DFT results

CrPbO3 (Pm-3m, cubic) by r2SCAN+U → reflectance (450 nm) 24 %, reflectance (550 nm) 16 %, reflectance (633 nm) 12 %, reflectance (650 nm) 11 %
Pb3RuLa5 (P6_3/mcm, hexagonal) by DFT-r2SCAN → reflectance (450 nm) 49 %, reflectance (550 nm) 49 %, reflectance (633 nm) 50 %, reflectance (650 nm) 49 %
Pd2Fe3 (P4/mmm, tetragonal) by DFT-r2SCAN → reflectance (450 nm) 57 %, reflectance (550 nm) 58 %, reflectance (633 nm) 61 %, reflectance (650 nm) 62 %
SnZn2Rh4Ge (P4/mmm, tetragonal) by DFT-r2SCAN → reflectance (450 nm) 48 %, reflectance (550 nm) 46 %, reflectance (633 nm) 49 %, reflectance (650 nm) 50 %
IrNiNb (P6_3/mmc, hexagonal) by DFT-r2SCAN → reflectance (450 nm) 57 %, reflectance (550 nm) 55 %, reflectance (633 nm) 49 %, reflectance (650 nm) 50 %
IrFeMnTa (F-43m, cubic) by DFT-r2SCAN → reflectance (450 nm) 52 %, reflectance (550 nm) 57 %, reflectance (633 nm) 56 %, reflectance (650 nm) 57 %
Ca2Cu (C2/m) by DFT-r2SCAN → reflectance (450 nm) 55 %, reflectance (550 nm) 68 %, reflectance (633 nm) 74 %, reflectance (650 nm) 75 %
In4PtPdBa2 (Amm2, orthorhombic) by DFT-r2SCAN → reflectance (450 nm) 50 %, reflectance (550 nm) 50 %, reflectance (633 nm) 53 %, reflectance (650 nm) 54 %
NiPdSe3 (P21/m) by DFT-r2SCAN → reflectance (450 nm) 44 %, reflectance (550 nm) 50 %, reflectance (633 nm) 51 %, reflectance (650 nm) 50 %
Zn4Au5Pd (P4/mmm, tetragonal) by DFT-r2SCAN → reflectance (450 nm) 64 %, reflectance (550 nm) 70 %, reflectance (633 nm) 77 %, reflectance (650 nm) 78 %
Cs3Bi2 (C2/c) by r2SCAN+rVV10 → reflectance (450 nm) 31 %, reflectance (550 nm) 25 %, reflectance (633 nm) 22 %, reflectance (650 nm) 21 %
ZnCuNiNb (F-43m, cubic) by DFT-r2SCAN → reflectance (450 nm) 53 %, reflectance (550 nm) 50 %, reflectance (633 nm) 55 %, reflectance (650 nm) 54 %
Y2Ru12Si7 (P-6) by DFT-r2SCAN → reflectance (450 nm) 53 %, reflectance (550 nm) 56 %, reflectance (633 nm) 56 %, reflectance (650 nm) 56 %
Zr2IrZn (Amm2) by DFT-r2SCAN → reflectance (450 nm) 49 %, reflectance (550 nm) 55 %, reflectance (633 nm) 59 %, reflectance (650 nm) 60 %
Sn2AgTe4 (R-3m, rhombohedral) by r2SCAN+rVV10 → reflectance (450 nm) 44 %, reflectance (550 nm) 38 %, reflectance (633 nm) 42 %, reflectance (650 nm) 43 %
Al3AgLa (I4mm, tetragonal) by DFT-r2SCAN → reflectance (450 nm) 56 %, reflectance (550 nm) 58 %, reflectance (633 nm) 60 %, reflectance (650 nm) 60 %
Rh4HfCaSi4 (P4/mmm, tetragonal) by DFT-r2SCAN → reflectance (450 nm) 43 %, reflectance (550 nm) 55 %, reflectance (633 nm) 54 %, reflectance (650 nm) 54 %
AlAu2Sc2 (P4/mbm, tetragonal) by DFT-r2SCAN → reflectance (450 nm) 54 %, reflectance (550 nm) 53 %, reflectance (633 nm) 57 %, reflectance (650 nm) 59 %
PdNi7 (P-6m2, hexagonal) by DFT-r2SCAN → reflectance (450 nm) 66 %, reflectance (550 nm) 69 %, reflectance (633 nm) 71 %, reflectance (650 nm) 72 %
Pt3RhCa2Sb4 (P-4m2, tetragonal) by DFT-r2SCAN → reflectance (450 nm) 38 %, reflectance (550 nm) 44 %, reflectance (633 nm) 52 %, reflectance (650 nm) 54 %
GaZn2Ni5B2 (P4/mbm, tetragonal) by DFT-r2SCAN → reflectance (450 nm) 43 %, reflectance (550 nm) 55 %, reflectance (633 nm) 57 %, reflectance (650 nm) 57 %
Nb5Si3B (P6_3/mcm, hexagonal) by DFT-r2SCAN → reflectance (450 nm) 48 %, reflectance (550 nm) 54 %, reflectance (633 nm) 55 %, reflectance (650 nm) 55 %
In3Pt2Y2 (C2/m, monoclinic) by DFT-r2SCAN → reflectance (450 nm) 48 %, reflectance (550 nm) 54 %, reflectance (633 nm) 56 %, reflectance (650 nm) 57 %
Cr3Mn (P4/mmm) by DFT-r2SCAN → reflectance (450 nm) 46 %, reflectance (550 nm) 42 %, reflectance (633 nm) 43 %, reflectance (650 nm) 44 %